Computed values

## VZn2Ga in P4/mmm
HSE06 hybrid DFT results
electronic density of states near the Fermi level (within about 0.4 eV): 0.233 states/eV per atom
Voigt–Reuss–Hill shear modulus: 81.50 GPa
Young's modulus E in the Hill approximation: 201.7 GPa
elastic stiffness constant C11: 232.6 GPa
elastic stiffness constant C12: 84.62 GPa
elastic stiffness constant C13: 72.51 GPa

## trigonal LaAl2Si2 in P-3m1, neutral Si vacancy (VSi), 45-atom cell
DFT-LDA results
electronic density of states near the Fermi level (within about 0.4 eV): 0.386 states/eV per atom

## hexagonal Sc5Sn3 in P6_3/mcm, Ge incorporated on the Sn sublattice (GeSn), 16.7% Ge
DFT-LDA results
electronic density of states near the Fermi level (within about 0.4 eV): 0.787 states/eV per atom

## tetragonal InSn3 in I4/mmm, Cd incorporated on the In sublattice (CdIn), 1 in 9
DFT-LDA results
electronic density of states near the Fermi level (within about 0.4 eV): 0.498 states/eV per atom

## monoclinic Nb2Rh2AsP in P2_1/m
DFT (PBEsol) results
electronic density of states near the Fermi level (within about 0.4 eV): 0.633 states/eV per atom
Voigt–Reuss–Hill shear modulus: 86.93 GPa
Young's modulus E in the Hill approximation: 232.4 GPa
maximum zone-centre phonon frequency ω_max of the modelled cell: 398.1 cm-1
formation energy referenced to the Pnma phases of NbRhP and NbRhAs: 0.616 meV per atom
Hill-averaged Poisson ratio: 0.337

## monoclinic Ir3Ni5Si8 in Cm
HISS results
electronic density of states near the Fermi level (within about 0.4 eV): 0.127 states/eV per atom

## monoclinic Mn2Co4AlSn in C2/m
SOGGA results
electronic density of states near the Fermi level (within about 0.4 eV): 0.559 states/eV per atom
spin polarisation near the Fermi level: 56.60 %
maximum site-projected spin moment: 2.860 Bohr magnetons

## MgIn2Ga9 in P4/mmm, neutral In vacancy, 24-atom cell
HSE06 hybrid DFT results
electronic density of states near the Fermi level (within about 0.4 eV): 0.345 states/eV per atom